DFT results

Ti2ZrMoHfN5 (#8)
functional: PET-OMAD-S (machine-learned potential)
Voigt–Reuss–Hill shear modulus: 117.1 GPa
Young's modulus (Voigt–Reuss–Hill average): 305.5 GPa
max. Γ phonon freq. (computed cell): 654.8 cm⁻¹
Hill-averaged Poisson ratio: 0.304
vL (polycrystal): 7.009 km/s
shear sound speed (polycrystalline): 3.717 km/s